Calculated properties

4H(b)-TaSe₂, bromine atom occupying a selenium lattice site (Br_Se) (site 2 of 2), substituted fraction x = 1/32; r2SCAN+D3(BJ) (remark: doubtful: the cells may differ in a second way, such as a distortion that only some of them made, so their differences needn't come from the stated change); substitutional energy: -0.57 eV